Within DFT (PBEsol), Pb2Hg4Se3S3 (P1) (remark: doubtful: it relaxed to a cell whose proportions differ from the given one's by over 8%) is found to have a lowest zone-center optical phonon frequency (negative if imaginary) of 16.68 1/cm.
trigonal Hf2TiTe6 (P-3m1) was studied in rVV10, where its average volume per atom equals 30.2 Å^3/atom.